DFT results

[HSE06] Fr2Cs3RbH6 (Cm, No. 8): ΔH_f = -0.2 eV per atom